Calculated properties

Q: What does DFT-HSE06 give for orthorhombic ZnGeN2 in Pna21?
A: The high-frequency dielectric constant ε$_∞$ is 5.16, the index of refraction (n) is 2.27, the double refraction is 0.031, the sub-bandgap reflectance is 0.151 and the clamped-ion polarisability is 6.30 Å³ per formula unit.
When ZnGeN2 (Pna21) is measured, the refractive index is 2.46 (film, at 632.8 nm, along c, ellipsometry).

Q: What does DFT-HSE06 give for O$_{10}$Sr$_4$Zr$_3$ in No. 139?
A: The high-frequency dielectric constant ε$_∞$ is 3.84, the index of refraction (n) is 1.96, the double refraction is 0.009, the sub-bandgap reflectance is 0.105 and the clamped-ion polarisability is 29.1 Å³ per formula unit.

Task: estimate the DFT-r2SCAN result for LaNb$_7$O$_{19}$ in No. 150.
Answer: high-frequency dielectric constant ε$_∞$ 5.85, ionic contribution to the dielectric constant 66.8, index of refraction (n) 2.42, double refraction 0.035, sub-bandgap reflectance 0.172 and clamped-ion polarisability 50.3 Å³ per formula unit

Q: What does DFT-r2SCAN give for BaZr2O5 in C2/m?
A: The high-frequency dielectric constant ε$_∞$ is 4.10, the index of refraction (n) is 2.02, the double refraction is 0.038, the sub-bandgap reflectance is 0.115, the clamped-ion polarisability is 14.8 Å³ per formula unit and the maximum polar LO phonon wavenumber is 803 1/cm.

Q: What does DFT-HSE06 give for Cu$_4$O$_{17}$P$_4$SrTi in No. 90?
A: The high-frequency dielectric constant ε$_∞$ is 3.16, the index of refraction (n) is 1.78, the double refraction is 0.006, the sub-bandgap reflectance is 0.078 and the clamped-ion polarisability is 31.8 Å³ per formula unit.

Q: What does r2SCAN+U and HSE06 give for Sr2YFe2AlO7 in Ima2?
A: The high-frequency dielectric constant ε$_∞$ is 3.82, the index of refraction (n) is 1.95, the double refraction is 0.010, the sub-bandgap reflectance is 0.104, the clamped-ion polarisability is 20.1 Å³ per formula unit and the maximum polar LO phonon wavenumber is 875 1/cm.

Task: estimate the DFT-HSE06 result for Mg14NiAlO16 in Pmmm.
Answer: high-frequency dielectric constant ε$_∞$ 3.13, index of refraction (n) 1.77, double refraction 0.021, sub-bandgap reflectance 0.077 and clamped-ion polarisability 29.4 Å³ per formula unit

Task: estimate the DFT-HSE06 result for N$_2$OTiZn$_2$ in No. 36.
Answer: high-frequency dielectric constant ε$_∞$ 5.34, index of refraction (n) 2.31, double refraction 0.263, sub-bandgap reflectance 0.157 and clamped-ion polarisability 10.3 Å³ per formula unit

Q: What does DFT-HSE06 give for AlO$_6$PtTa in No. 102?
A: The high-frequency dielectric constant ε$_∞$ is 5.18, the index of refraction (n) is 2.28, the double refraction is 0.156, the sub-bandgap reflectance is 0.152 and the clamped-ion polarisability is 13.1 Å³ per formula unit.

Q: What does DFT-HSE06 give for Ag$_2$Al$_2$Se$_3$Te in No. 5?
A: The high-frequency dielectric constant ε$_∞$ is 6.21, the index of refraction (n) is 2.49, the double refraction is 0.068, the sub-bandgap reflectance is 0.183 and the clamped-ion polarisability is 31.1 Å³ per formula unit.

Q: What does DFT-HSE06 give for F$_7$SbZn in No. 74?
A: The high-frequency dielectric constant ε$_∞$ is 1.92, the index of refraction (n) is 1.39, the double refraction is 0.023, the sub-bandgap reflectance is 0.026 and the clamped-ion polarisability is 7.96 Å³ per formula unit.

Task: estimate the DFT-r2SCAN result for Ag$_2$As$_2$Si in No. 122 (remark: has imaginary modes).
Answer: high-frequency dielectric constant ε$_∞$ 14.0, index of refraction (n) 3.74, double refraction 0.115, sub-bandgap reflectance 0.334, clamped-ion polarisability 20.0 Å³ per formula unit and maximum polar LO phonon wavenumber 424 1/cm